{"compound": "G-phase Mg6Ni16Si7", "system": "He_i center", "method": "r²SCAN", "binding energy of one added He atom [eV]": -1.50, "volume that one added He atom takes up [Å³]": 3.4, "change of the cell's net moment with one He atom added [μB]": 0.00}
{"compound": "SrCaZr10Bi2N5", "space_group": "P-4m2", "system": "interstitial He", "method": "r²SCAN", "binding energy of one added He atom [eV]": -0.67, "volume that one added He atom takes up [Å³]": 5.0, "change of the cell's net moment with one He atom added [μB]": 0.00}
{"compound": "MgO4Sc2", "space_group": "Fd-3m", "system": "He_i center", "method": "GGA-PBEsol", "binding energy of one added He atom [eV]": -0.93, "volume that one added He atom takes up [Å³]": 2.7, "change of the cell's net moment with one He atom added [μB]": 0.00}
{"compound": "BaFeN2", "space_group": "Cmce", "system": "He_i center", "method": "r²SCAN", "binding energy of one added He atom [eV]": -1.10, "volume that one added He atom takes up [Å³]": 5.8, "change of the cell's net moment with one He atom added [μB]": 0.00}